Simulation summary

When the reaction Al(N(CH3)2)2* + TiI4* → Al(N(CH3)2)2I* + TiI3* on Al-terminated γ-TiAl(110) is calculated with harmonic transition-state theory on r2SCAN+rVV10//rev-vdW-DF2 (remark: the same calculation in rev-vdW-DF2 missed its lab check on barriers; the energy of spin polarization is rev-vdW-DF2's; the program warned about an electronic state; close to its periodic image, so may depend on the cell's size; the slab's lower magnetic state isn't used), the log10 of the backward rate constant in s⁻¹ (300 °C, per site at unit coverages) is -1.5.
When the reaction SiCl* → Cl* + Si* on Sc/Si-terminated ScSi(010) (axes c < a < b) is calculated with harmonic transition-state theory on rev-vdW-DF2 (remark: this method missed its lab check on barriers; the program warned about an electronic state), the log10 of the backward rate constant in s⁻¹ (300 °C, per site at unit coverages) is 2.1.
When O3* → O2* + O* on Rh(111) precovered with 6.0 Cl/nm² (A = 1.01 nm²) is calculated with harmonic transition-state theory on RPBE//rev-vdW-DF2 (remark: the saddle has no imaginary mode on a rigid slab; the saddle is mainly another motion than the bond's breaking), the log10 of the backward rate constant in s⁻¹ (300 °C, per site at unit coverages) is -5.1 and the log10 of the reaction probability per collision from the gas (300 °C, if the layer doesn't block it) is 0.0.
When the reaction O2* → 2 O* on Si-terminated hexagonal MoSi2(10-11) is calculated with harmonic transition-state theory on optB88-vdW//rev-vdW-DF2 (remark: the same calculation in rev-vdW-DF2 missed its lab check on barriers; a lower minimum than the products' lies just after the saddle; it probably has a faster way to split), the log10 of the backward rate constant in s⁻¹ (300 °C, per site at unit coverages) is -21.9.
When the reaction Al(CH3)3Cl* + TaCl4* → Al(CH3)2Cl* + Ta(CH3)Cl4* on Al-terminated Al3Ta(110) is calculated with harmonic transition-state theory on optB88-vdW//rev-vdW-DF2 (remark: the same calculation in rev-vdW-DF2 missed its lab check on barriers), the log10 of the backward rate constant in s⁻¹ (300 °C, per site at unit coverages) is 4.2.
When cyclo[CH2CH2CH2CHCH]* → cyclo[CH2CH2CHCHCH]* + H* on Ni(111) is calculated with harmonic transition-state theory on RPBE//rev-vdW-DF2, the log10 of the backward rate constant in s⁻¹ (300 °C, per site at unit coverages) is 8.4 and the log10 of the reaction probability per collision from the gas (300 °C) is -9.9.
We ran harmonic transition-state theory on optB88-vdW//rev-vdW-DF2 on the reaction SiH(CH3)2* → Si(CH3)2* + H* on Ru(0001) (remark: the same calculation in rev-vdW-DF2 missed its lab check on barriers) and found that its log10 of the backward rate constant in s⁻¹ (300 °C, per site at unit coverages) is 12.5.
When the reaction NiCl2* + Si* → NiCl* + SiCl* on Ni-terminated δ-Ni2Si(100) (axes b < a < c) is calculated with harmonic transition-state theory on optB88-vdW//rev-vdW-DF2 (remark: the same calculation in rev-vdW-DF2 missed its lab check on barriers; the saddle is only one stage's, and another may be higher; DFT didn't follow the whole path), the log10 of the backward rate constant in s⁻¹ (300 °C, per site at unit coverages) is 10.5.
We ran harmonic transition-state theory on optB88-vdW//rev-vdW-DF2 on the reaction Ti(C6H6)2* → Ti(cyclo[CCHCHCHCHCH])(C6H6)* + H* on Si-terminated C54-TiSi2(111) precovered with 15.4 Si per nm² (A = 1.82 nm²) (remark: the same calculation in rev-vdW-DF2 missed its lab check on clean surfaces' barriers; the surface itself rearranges; the layer rearranges into a lower form than its reference; the barrier may be too high, as the path starts above the reactants' lowest state; the layer is metastable; the barrier may be too low, as DFT didn't follow the whole path) and found that its log10 of the backward rate constant in s⁻¹ (300 °C, per site at unit coverages) is -9.2.
We ran harmonic transition-state theory on rev-vdW-DF2 on NH3* + O* → NH2* + OH* on the Mo/N-terminated β-Mo2N(001) surface (remark: this method missed its lab check on barriers) and found that its log10 of the backward rate constant in s⁻¹ (300 °C, per site at unit coverages) is 12.8.
We ran harmonic transition-state theory on optB88-vdW//rev-vdW-DF2 on the transformation of surface-bound Ti(NH)F3 into surface-bound Ti(HF)NF2 on the nitrogen/titanium-terminated (100) face of TiN (remark: the same calculation in rev-vdW-DF2 missed its lab check on barriers; a bond is so stretched that an adsorbate may be little more than its pieces) and found that its log10 of the backward rate constant in s⁻¹ (300 °C) is 11.8.
We ran harmonic transition-state theory on r2SCAN+rVV10//rev-vdW-DF2 on MoO(OH)I2* → MoO2I2* + H* on Mo(111) (remark: the same calculation in rev-vdW-DF2 missed its lab check on barriers; a bond is so stretched that an adsorbate may be little more than its pieces; the barrier may be far too high, as the path may not begin at the reactant's lowest pose) and found that its log10 of the backward rate constant in s⁻¹ (300 °C, per site at unit coverages) is -10.4.
When the surface reaction AlH(CH3)2Cl(ads) + RuCl3(ads) → Al(CH3)2Cl(ads) + RuHCl3(ads) on Al-terminated RuAl(100) is calculated with harmonic transition-state theory on rev-vdW-DF2 (remark: this method missed its lab check on barriers; the barrier may be far too high, as the path may not begin at the reactant's lowest pose), the log10 of the backward rate constant in s⁻¹ (300 °C, per site at unit coverages) is 1.5.
When Al(CH3)2I* → Al(CH3)I* + CH3* on Cu(111) is calculated with harmonic transition-state theory on r2SCAN+rVV10//rev-vdW-DF2 (remark: the same calculation in rev-vdW-DF2 missed its lab check on barriers; a bond is so stretched that an adsorbate may be little more than its pieces), the log10 of the backward rate constant in s⁻¹ (300 °C, per site at unit coverages) is 9.3.
When the reaction Al(CH3)2(Cp)* → Al(CH3)(Cp)* + CH3* on Al-terminated Al3Ti(110) is calculated with harmonic transition-state theory on rev-vdW-DF2 (remark: this method missed its lab check on barriers; no saddle was found on the path; a reactant or product has no intact minimum), the log10 of the backward rate constant in s⁻¹ (300 °C, per site at unit coverages) is 11.1.
We ran harmonic transition-state theory on RPBE//rev-vdW-DF2 on the PtSi(011) surface reaction SiH3OC(CH3)(CHC(CH3)(O)) → SiH2OC(CH3)(CHC(CH3)(O)) + H (all species adsorbed, Si termination, axes b < a < c) and found that its log10 of the backward rate constant in s⁻¹ (300 °C, per site at unit coverages) is 3.0 and its log10 of the reaction probability per collision from the gas (300 °C) is -1.5.